Calculated properties

* TiN (100), bare, reaction [C2H5O]* + HfCl4 → Cl* + [C2H5O]HfCl3 at a full inhibitor layer of ethanol (bound by EtOH → C2H5O* + ½ H2; 6.7 per nm²), less one molecule per cell,, 1.78 nm² cell, gas at 10 Pa: transition-state theory on rev-vdW-DF2//r2SCAN+rVV10 (remark: not checked against measurements; from a constrained structure, not a true saddle; the constraint may raise the top; the products lie above the transition state; with estimated vibrations) log10 of the forward rate constant from the adsorbed state (s⁻¹) at 250 °C 7.0
* amorphous SiO2 with 4.1 OH per nm², MoCl5 adsorbed on a full inhibitor layer of phenol (bound by phenol + OH* → C6H5O* + H2O; 4.1 per nm²), less one molecule per cell,, 1.45 nm² cell: r2SCAN+rVV10 (remark: one patch of a glass that a learned potential made; the slab has a lower form) smallest separation between an Mo atom of the molecule and an C atom of an inhibitor 3.15 Å, height of the precursor's Mo relative to the undisturbed layer's topmost non-H atom -0.2 Å, adsorbate net charge from Bader analysis -0.15 e
* bare Cu(111), Co(CO)3(NO) adsorbed on a full inhibitor layer of butanethiol (bound by BuSH → C4H9S* + ½ H2; 6.1 per nm²), less one molecule per cell,, 1.48 nm² cell: transition-state theory on r2SCAN+rVV10 (remark: not checked against measurements; with estimated vibrations) base-10 logarithm of the rate constant for desorption of the intact molecule in s⁻¹ at 150 °C 12.3
* bare W(110), reaction Mo(cht)(CO)3 → Mo(cht)(CO)2* + CO* (Mo(cht)(CO)3 = tricarbonyl(cycloheptatriene)molybdenum) at a full inhibitor layer of pyridine (bound by pyridine → C5H4N* + ½ H2; 4.7 per nm²), 1.48 nm² cell, gas at 10 Pa: transition-state theory on rev-vdW-DF2//r2SCAN+rVV10 (remark: not checked against measurements; a higher saddle may lie on the way; the inhibitors move aside, over an unknown barrier; with estimated vibrations) lg(r_net / s⁻¹) per site, competing pathways excluded, T = 150 °C -31.2, lg(r_net / s⁻¹) per site, competing pathways excluded, T = 250 °C -26.1, lg(r_net / s⁻¹) per site, competing pathways excluded, T = 350 °C -22.6
* Co(0001) (clean surface), reaction CCTBA → Co2(CO)5(C6H10)* + CO* (CCTBA = dicobalt hexacarbonyl tert-butylacetylene), 1.47 nm² cell, gas at 10 Pa: transition-state theory on rev-vdW-DF2//r2SCAN+rVV10 (remark: this method missed its lab check on sticking probabilities; from a constrained structure, not a true saddle; the product can fall back, so it assumes a further step that takes 1 s; with estimated vibrations) lg(r_net / s⁻¹) per site, competing pathways excluded, T = 150 °C -1.5, lg(r_net / s⁻¹) per site, competing pathways excluded, T = 250 °C -1.0, lg(r_net / s⁻¹) per site, competing pathways excluded, T = 350 °C -0.6, lg(r_net / s⁻¹) per site, competing pathways excluded, T = 450 °C -0.3
* a-HfO₂ (6.7 OH/nm²), trimethylgallium adsorbed on a full inhibitor layer of butanethiol (bound by BuSH + OH* → C4H9S* + H2O; 3.3 per nm²), 1.19 nm² cell: transition-state theory on optB88-vdW//r2SCAN+rVV10 (remark: not checked against measurements; one patch of a glass that a learned potential made; with estimated vibrations) Arrhenius activation energy of molecular desorption at 250 °C 1.01 eV, base-10 logarithm of the rate constant for desorption of the intact molecule in s⁻¹ at 150 °C 7.9, base-10 logarithm of the rate constant for desorption of the intact molecule in s⁻¹ at 250 °C 10.2, base-10 logarithm of the rate constant for desorption of the intact molecule in s⁻¹ at 350 °C 11.8
* amorphous Si₃N₄ with 4.3 × 10¹⁴ F/cm² and 4.3 × 10¹⁴ NH/cm², reaction F* + Hf(MeCp)2Me(OMe) → OMe* + Hf(MeCp)2MeF (Hf(MeCp)2Me(OMe) = methoxo(methyl)bis(methylcyclopentadienyl)hafnium), 1.16 nm² cell, gas at 10 Pa: transition-state theory on ωB97M-V//r2SCAN+rVV10 (remark: r2SCAN+rVV10 missed its lab check on sticking probabilities; a higher saddle may lie on the way; its edge-sharing tetrahedra may be unusually reactive; one patch of a glass that a learned potential made; the slab has a lower form) lg(r_net / s⁻¹) per site, competing pathways excluded, T = 150 °C -4.3, lg(r_net / s⁻¹) per site, competing pathways excluded, T = 250 °C -4.5, lg(r_net / s⁻¹) per site, competing pathways excluded, T = 350 °C -4.5, lg(r_net / s⁻¹) per site, competing pathways excluded, T = 450 °C -4.5
* Cu₂O(100) surface bearing 5.6 bridging OH groups per nm², representing the native oxide of copper, reaction [C2H3O2]* + HfCl4 → Cl* + [C2H3O2]HfCl3* at a full inhibitor layer of acetic acid (bound by AcOH + OH* → C2H3O2* + H2O; 5.6 per nm²), 1.43 nm² cell, gas at 10 Pa: transition-state theory on r2SCAN+rVV10 (remark: not checked against measurements; from a constrained structure, not a true saddle; in the adsorbed product the ligand only bridges to the surface; the product can fall back, so it assumes a further step that takes 1 s; the top lies beyond the product, and no barrier on the way was located; with estimated vibrations) lg(r_net / s⁻¹) per site, competing pathways excluded, T = 150 °C -4.7
* bare copper (Cu(111)) versus amorphous HfO₂ with F at 6.7 per nm², initial uptake of tetrakis(ethylmethylamido)hafnium with no inhibitor, precursor at 10 Pa: transition-state theory on optB88-vdW//r2SCAN+rVV10 (no better than guessing on published processes) (remark: r2SCAN+rVV10 missed its lab check on sticking probabilities; first steps on ideal surfaces, not a film's selectivity; one patch of a glass that a learned potential made; the slab has a lower form; this approach missed its lab check on selectivity; uptake on Cu(111) may be too high; uptake on fluorinated HfO2 may be too high) log10(r(Cu(111))/r(fluorinated HfO₂)) at 150 °C 0.0, log10(r(Cu(111))/r(fluorinated HfO₂)) at 250 °C 0.0
* Ru(0001) (clean surface), reaction Ru(acac)3 → Ru(acac)2* + acac* (Ru(acac)3 = tris(acetylacetonato)ruthenium) at a full inhibitor layer of (dimethylamino)trimethylsilane (bound by SiMe3(NMe2) → SiC5H14N* + ½ H2; 1.9 per nm²), less one molecule per cell,, 1.57 nm² cell: r2SCAN+rVV10 shortest of the 3 reacting Ru–O distances at the transition state 2.15 Å, reacting Ru-O distance at the transition state, longest of 3 2.39 Å, reacting Ru···Ru separation at the saddle point 2.62 Å
* disordered RuO2 layer on Ru(0001), with 3.8 OH per nm² (a model of ruthenium's native oxide), reaction Ru(tmm)(CO)3 → Ru(tmm)(CO)2* + CO (Ru(tmm)(CO)3 = tricarbonyl(trimethylenemethane)ruthenium) at a full inhibitor layer of acetylacetone (enol) (bound by Hacac + OH* → C5H7O2* + H2O; 2.5 per nm²), 1.57 nm² cell: r2SCAN+rVV10 (remark: not checked against measurements; one patch of a glass that a learned potential made) reaction energy between isolated reactants and isolated products -0.35 eV
* bare TaN(100), cubic phase, distorted, reaction C4H10O3P* + H2O → BuPO3H2 + OH* at a full inhibitor layer of butylphosphonic acid (bound by BuPO3H2 → PC4H10O3* + ½ H2; 5.2 per nm²), 1.54 nm² cell, gas at 10 Pa: transition-state theory on optB88-vdW//r2SCAN+rVV10 (remark: r2SCAN+rVV10 missed its lab check on layers' densities and losses; other bonds change too; the ideal slab's distortion is peculiar to this cell; the reference surface relaxed to a lower form) log10 of the rate constant of the reverse reaction in s⁻¹ at 250 °C 10.8
* hexagonal La₂O₃(0001) surface with a hydroxyl density of 10.0 OH/nm², reaction O-H* + Hf(NMe2)4 → O-Hf(NMe2)3* + HNMe2 (Hf(NMe2)4 = tetrakis(dimethylamido)hafnium), 1.20 nm² cell: rev-vdW-DF2//r2SCAN+rVV10 (remark: not checked against measurements; other bonds change too; the slab has a lower form; the surface has many forms, and lower ones may exist) adsorbed-product state energy with respect to the isolated reactants -1.90 eV, reaction energy between isolated reactants and isolated products -1.71 eV, desorption energy E_des of the gas-phase product 0.19 eV
* bare Mo(110), reaction MoCl5 → MoCl4* + Cl* at a full inhibitor layer of FC6H4NH2 (bound by FC6H4NH2 → C6H5NF* + ½ H2; 2.6 per nm²), 1.54 nm² cell, gas at 10 Pa: transition-state theory on rev-vdW-DF2//r2SCAN+rVV10 (remark: not checked against measurements; from a constrained structure, not a true saddle; the inhibitors move aside, over an unknown barrier; with estimated vibrations) log10 of the reaction probability at 400 °C -0.7
* a-Al₂O₃ (7.2 OH/nm²), reaction MoF6 → MoF5* + F* at a full inhibitor layer of bis(dimethylamino)dimethylsilane (bound by SiMe2(NMe2)2 + H* → SiC4H12N* + C2H7N; 1.8 per nm²), 1.11 nm² cell: HSE06-D3(BJ)//r2SCAN+rVV10 (remark: not checked against measurements; from a constrained structure, not a true saddle; its electronic state is in doubt; one patch of a glass that a learned potential made; other bonds change too; the slab has a lower form; the top may be a constrained point on the way into the layer) TS energy on the inhibited surface relative to that on the uninhibited surface, each at its best site 0.72 eV
* amorphous Si2N2O with 1.7 NH2, 3.4 OH and 3.4 NH per nm², reaction O-H* + Hf(MeCp)2Me(OMe) → O-Hf(MeCp)2(OMe)* + CH4 (Hf(MeCp)2Me(OMe) = methoxo(methyl)bis(methylcyclopentadienyl)hafnium), 1.18 nm² cell, gas at 10 Pa: transition-state theory on r2SCAN+rVV10 (remark: this method missed its lab check on sticking probabilities; its edge-sharing tetrahedra may be unusually reactive; one patch of a glass that a learned potential made; the slab has a lower form; with estimated vibrations) lg(r_net / s⁻¹) per site, competing pathways excluded, T = 150 °C -1.5, lg(r_net / s⁻¹) per site, competing pathways excluded, T = 250 °C -2.1, lg(r_net / s⁻¹) per site, competing pathways excluded, T = 350 °C -2.5, lg(r_net / s⁻¹) per site, competing pathways excluded, T = 450 °C -2.7
* amorphous MoO₃ with 4.1 OH/nm² (model of the native oxide on Mo), reaction O-H* + Ru(tmm)(CO)3 → O-Ru(CO)3(tmm·H)* (Ru(tmm)(CO)3 = tricarbonyl(trimethylenemethane)ruthenium) at a full inhibitor layer of ethanol (bound by EtOH + OH* → C2H5O* + H2O; 3.4 per nm²), 1.46 nm² cell, gas at 10 Pa: transition-state theory on rev-vdW-DF2//r2SCAN+rVV10 (remark: not checked against measurements; from a constrained structure, not a true saddle; one patch of a glass that a learned potential made; with estimated vibrations) Arrhenius activation energy for reaction from the adsorbed state (250 °C) 0.70 eV, log10 of the forward rate constant from the adsorbed state (s⁻¹) at 250 °C 6.4, log10 of the rate constant of the reverse reaction in s⁻¹ at 250 °C 3.4, log10 of the forward rate per site in s⁻¹ at 250 °C, ignoring the reverse reaction -2.5